DFT results

Within r²SCAN+rVV10, O₃ on clean Cu₂O(111) (0.81 intact molecules per nm²) (remark: the gap nearly closes, so it's sensitive to the cell and method; distant slab atoms move, so it may depend on the cell's size; the surface is metastable, as it has a lower form) is found to have a deformation energy of the surface of 0.48 eV, a deformation energy of the adsorbate of 0.78 eV, an interaction energy of the deformed adsorbate and surface of -3.94 eV, a nonlocal dispersion contribution to the adsorption energy of -0.22 eV, a change in zero-point energy upon adsorption of 0.04 eV and a maximum harmonic frequency of the adsorbate of 939 cm^-1.
Within DD-r²SCAN, interstitial P (Pᵢ) in zircon (ZrSiO₄) (in the most stable geometry along its diffusion pathway) (remark: a rival form or path lies close; not checked against measurements) is found to have a lowest principal elastic dipole moment at charge -1 and E_F = E_v (positive sign: defect expands the lattice) of 16.6 eV, an elastic dipole tensor, middle principal component, q = -1, E_F at VBM, positive if the defect expands the lattice of 22.1 eV and a maximum eigenvalue of the elastic dipole tensor P_ij for q = -1 and E_F = E_VBM (positive = expansive) of 32.5 eV.